{"compound": "4H-silicon carbide", "space_group": "P63mc", "system": "interstitial Ir (Ir_i), 4H polytype, charge +2, spin 1/2, about Cs symmetry, nucleus: Si with 4 C at 1.77 to 2.05 Å and 1 Ir at 2.20 Å, 2.2 Å from the atom with the most spin, mean of 2 alike", "method": "HSE", "remark": "this charge is never the stable one; sensitive to the k-mesh; the isotropic part lacks core polarization", "²⁹Si isotropic hyperfine coupling constant [MHz]": -0.10, "silicon-29 dipolar hyperfine coupling constant (A∥ − A_iso)/2 [MHz]": -6.80}